Calculated properties

crystal	space group	functional	result
Ra2CuO2Br	R-3m	r2SCAN+rVV10	average net Bader charge per Ra atom 1.57 e; average net Bader charge per Cu atom 0.41 e; average net Bader charge per O atom -1.36 e; average net Bader charge per Br atom -0.82 e
C8H18MnN16O6	No. 2	r2SCAN+rVV10	elastic constant C24 0.7 GPa; elastic constant C25 -2.1 GPa; elastic constant C26 0.6 GPa; elastic constant C34 1.8 GPa; elastic constant C35 -8.0 GPa; elastic constant C36 1.2 GPa
Ru12Mg2P7	No. 174	r²SCAN	orbital-resolved DOS at EF for Ru 4d (eV⁻¹ per Ru atom) 0.57; orbital-resolved DOS at EF for P 3p (eV⁻¹ per P atom) 0.081
Rh5TaTi4	No. 123	r²SCAN	reflectivity (450 nm) 50 %; reflectivity (550 nm) 53 %; reflectivity (633 nm) 55 %; reflectivity (650 nm) 55 %
YbYAl6B8O24	No. 155	r²SCAN	average net Bader charge per Yb atom 2.25 e; average net Bader charge per Y atom 2.32 e; average net Bader charge per Al atom 2.61 e; average net Bader charge per B atom 2.43 e; average net Bader charge per O atom -1.65 e
C17H11NO	No. 2	r2SCAN+rVV10	average Bader volume of C 10.6 Å^3; average Bader volume of H 6.3 Å^3; average Bader volume of O 13.6 Å^3; average Bader volume of N 22.3 Å^3
ZnV2O6	Pbcn	r²SCAN	average Bader volume of Zn 8.5 Å^3; average Bader volume of V 6.4 Å^3; average Bader volume of O 11.5 Å^3
Pd3RhBa2As4	No. 115	r²SCAN	interband imaginary permittivity ε″ at 0.5 eV 36; interband imaginary permittivity ε″ at 0.75 eV 29; interband imaginary permittivity ε″ at 1 eV 25; interband imaginary permittivity ε″ at 1.25 eV 25; interband imaginary permittivity ε″ at 1.5 eV 15; interband imaginary permittivity ε″ at 2 eV 8.2
V2Ti3O9	No. 15	r2SCAN+U	maximum integrated spin magnetization within an atomic sphere 1.42 μ_B; ΔE (lowest non-altermagnetic order minus lowest altermagnetic order) -26 meV per magnetic atom
VCo2Te6	No. 12	r2SCAN+rVV10	DOS at the Fermi level (SOC included) 0.39 per eV per atom
AuCuCaSi2	No. 119	r²SCAN	unscreened free-carrier plasma energy ħω_p 5.58 eV; smallest principal Drude plasma energy ħω_p 5.35 eV; lowest-energy plasmon 14.50 eV; solar absorptance of an opaque sample 45 %; visible light transmittance of a 10 nm film 42 %; spectral extent of optical hyperbolicity 0.00 eV
Co2YLaGe2C	No. 8	r²SCAN	average Bader volume of La 20.7 Å^3; average Bader volume of Y 15.6 Å^3; average Bader volume of Co 13.7 Å^3; average Bader volume of Ge 21.9 Å^3; average Bader volume of C 13.2 Å^3